Simulation summary

1. ordered Ge0.75Si0.25O2 [Immm, no. 71], -3.6% uniaxial strain along [100]: PBE0@PBE computed minimum direct energy gap 4.950 eV
2. Sn2PdAu [P-3m1, no. 164]: r²SCAN+rVV10 DOS within ~0.2 eV of EF 0.333 states/eV per atom, average Fermi velocity 10.35 10⁵ m/s
3. ordered Hf0.5Ti0.5Se2 [P-3m1, no. 164], +2% uniaxial strain along [11-20]: r²SCAN+D3(BJ) average lateral strain -0.412 %
4. ordered Zr0.75Ti0.25O2 [C222, no. 21], -2.25% biaxial strain in the (100) plane: PBE+U (remark: doubtful: it includes the strain energy of another functional's geometry) strain energy per atom 15.36 meV per atom
5. ZnPbTe2 [P3m1, no. 156]: SevenNet-l3i5 (machine-learned potential) enthalpy of formation -0.3 eV atom⁻¹
6. hcp Nb [P63/mmc, no. 194]: DFT-r2SCAN DOS within ~0.2 eV of EF 1.306 states/eV per atom, average Fermi velocity 5.001 10⁵ m/s
7. ordered Hf0.5Ti0.5O2 [Pc, no. 7], +0.75% uniaxial strain along [001]: DFT-r2SCAN atomic volume 11 Å³ per atom
8. Al2YLaO6 [R32, no. 155], +3.6% uniaxial strain along [11-20]: PET-MAD-S 1.6+D3(BJ) (machine-learned potential) axial stress under uniaxial loading (tensile positive) 10.57 GPa